First-principles data

At the TPSS level, the (11-20) surface of In4GaP3Sb2 (R3m) (6.4 Å film) shows a calculated direct gap Eg,dir of 0.488 eV.